When CsFeTe$_{2}$ (space group I$\bar{4}$m2) is calculated with DFT-HSE06, the calculated electronic band gap is 1.02 eV.
We ran r²SCANh on KSr$_{2}$Ni$_{2}$O$_{6}$ (space group P$\bar{1}$) and found that its calculated electronic band gap is 2.16 eV.
We ran DFT-HSE06 on Pb2ScOsO6 (space group C2/m) and found that its calculated electronic band gap is 1.47 eV.
We ran DFT-r2SCAN on Ba$_{2}$SiSb$_{6}$ (space group R$\bar{3}$m) and found that its calculated electronic band gap is 0.00 eV.
We ran DFT-HSE06 on Sr$_{2}$Fe$_{3}$O$_{6}$Te (space group I4/mmm) and found that its calculated electronic band gap is 2.39 eV.
We ran DFT-r2SCAN on TiAu$_{6}$ (space group P2$_{1}$/m) and found that its calculated electronic band gap is 0.00 eV.
When Ra$_{2}$PtO$_{2}$ (space group I4/mmm) is calculated with DFT-HSE06, the calculated electronic band gap is 1.87 eV.
We ran DFT-r2SCAN on Rh$_{3}$F$_{4}$ (space group R3) and found that its calculated electronic band gap is 0.00 eV.